DFT results

Q: What does TPSS give for HfO₈TaTi₂ (Cmmm)?
A: The net magnetization is 0.1 μ_B/atom.

Q: What does GW (G0W0 from PBE) give for wurtzite AlN (P63mc)?
A: The calculated band gap is 5.7 eV.
Measurements on it find a band gap of 6.23 eV (wurtzite).

Q: What does rSCAN give for INbP (P6̄m2)?
A: The N(E) within ~0.2 eV of EF is 0.885 states/eV per atom.

Q: What does SevenNet-l3i5 (machine-learned potential) give for NiPd₂Si₆ (Immm)?
A: The frequency of the lowest Γ-point optical mode (negative values denote imaginary frequencies) is 65.45 cm^-1.

Q: What does GFN1-xTB (tight binding) give for Al₂As₄Ga₃Sb (R3m) (-1.6% biaxial strain in the (0001) plane)?
A: The elastic strain energy is 4.684 meV/atom and the mean in-plane stress σ∥ (positive = tensile) is -2.014 GPa.

Task: estimate the PET-OMat-S (machine-learned potential) result for O₆PbRu₂Sr (Fm3̄m) (remark: without LO-TO splitting).
Answer: highest phonon wavenumber at q = 0 (without LO–TO splitting) 657 cm^-1

Task: estimate the PET-MAD-S 1.6 (machine-learned potential) result for NbO₄W (Cmmm) (+2.4% biaxial strain in the (001) plane).
Answer: atomic volume 12 Å³/atom

Q: What does vdW-DF give for Ni₃Pd (R3̄m)?
A: The N(E) within ~0.2 eV of EF is 1.581 states/eV per atom, the mean Fermi velocity ⟨vF⟩ is 2.583 10⁵ m/s, the spin polarisation of the electronic states near the Fermi level is -76.47 % and the max. atomic spin moment ms is 0.688 Bohr magnetons.

Task: estimate the PBE+D3(BJ) result for HfSe₄Ta (P2/m) (+0.75% shear strain between [010] and [001]).
Answer: N(E) within ~0.2 eV of EF 0.352 states/eV per atom, elastic strain energy 0.188 meV/atom and shear stress τ 0.405 GPa

Task: estimate the SevenNet-0 (machine-learned potential) result for CdMgS₂ (R3m) (+1% biaxial strain in the (0001) plane).
Answer: elastic strain energy 1.453 meV/atom and mean in-plane stress σ∥ (positive = tensile) 0.938 GPa

Task: estimate the rev-vdW-DF2 result for BrClNi (Cc).
Answer: ρ 4.104 g/cm3, ⟨dNN⟩ 2.227 Å, a-axis lattice constant 12.13 Å, length of lattice vector b 3.925 Å, length of lattice vector c 6.013 Å and β (conventional cell) 100.3 degrees

Q: What does DFT-PBEsol give for BaCaSb₄ (Pm) (-3% biaxial strain in the (100) plane, other dimensions held) (remark: doubtful: the k-mesh, or the interpolation on it, may be too coarse)?
A: The N(E) within ~0.2 eV of EF is 0.287 states/eV per atom.